First-principles data

When CoPdPt6Si8 (space group Pm) is calculated with SevenNet-0 (machine-learned potential), the transverse sound velocity vt of the polycrystalline aggregate is 1.726 km s⁻¹ and the elastic Debye temperature θD is 236.6 K.